[r2SCAN+rVV10] organosilicate glass (SiCOH) with one methyl group to three Si (modelled as Si30C10O55H30), reaction Si-CH3 + HCl → Si-Cl + CH4 of one molecule with one Si-CH3 bond, at one 1.84 Å bond picked for a low transition state, with the attacked Si bonded to 3 O and 1 C, and the leaving C to 3 H and 1 Si at angles of 111°, 111° and 111° to the bond (remark: not checked against measurements; the glass is a bond-switching model): encounter complex energy relative to the infinitely separated molecule and glass = -0.46 eV